Computed values

Within hybrid DFT (HSE06), NaSi₂BO₆ (C2) is found to have a computed band gap of 6.87 eV.